Simulation summary

Q: What does r2SCAN give for Ti5Co4Al [P4/mmm]?
A: The shear modulus is 81.5 GPa, the Young's modulus is 207 GPa, the Poisson ratio is 0.27, the density is 6.00 g/cm³, the hydrostatic bulk modulus is 150 GPa and the universal anisotropy index is 0.21.

Task: estimate the r2SCAN+rVV10 result for Rb2Mn2C12O12·2H2O [P2_1/c].
Answer: shear modulus 19.6 GPa, Young's modulus 51.0 GPa, Poisson ratio 0.30, density 2.88 g/cm³, hydrostatic bulk modulus 41.0 GPa and universal anisotropy index 0.69

Q: What does r2SCAN give for Zr3Ni2AuZn3 [P-62m]?
A: The shear modulus is 59.4 GPa, the Young's modulus is 156 GPa, the Poisson ratio is 0.32, the density is 8.85 g/cm³, the hydrostatic bulk modulus is 142 GPa and the universal anisotropy index is 0.44.

Q: What does r2SCAN give for Sc2VRh5B2 [P4/mbm]?
A: The shear modulus is 96.0 GPa, the Young's modulus is 250 GPa, the Poisson ratio is 0.30, the density is 8.49 g/cm³, the hydrostatic bulk modulus is 212 GPa and the universal anisotropy index is 0.04.

Q: What does r2SCAN give for Zr4VFe5 [P4/mmm]?
A: The shear modulus is 54.5 GPa, the Young's modulus is 141 GPa, the Poisson ratio is 0.30, the density is 7.29 g/cm³, the hydrostatic bulk modulus is 115 GPa and the universal anisotropy index is 0.54.

Task: estimate the r2SCAN result for SrCaPdSi3 [Fmmm].
Answer: shear modulus 44.1 GPa, Young's modulus 110 GPa, Poisson ratio 0.25, density 4.00 g/cm³, hydrostatic bulk modulus 68.5 GPa and universal anisotropy index 0.56

Task: estimate the r2SCAN result for Ba3SrGe2 [Ibam].
Answer: shear modulus 11.0 GPa, Young's modulus 27.7 GPa, Poisson ratio 0.27, density 4.53 g/cm³, hydrostatic bulk modulus 18.0 GPa and universal anisotropy index 1.1

Task: estimate the r2SCAN result for TaRhGe [Pnma].
Answer: shear modulus 101 GPa, Young's modulus 266 GPa, Poisson ratio 0.31, density 13 g/cm³, hydrostatic bulk modulus 236 GPa and universal anisotropy index 0.33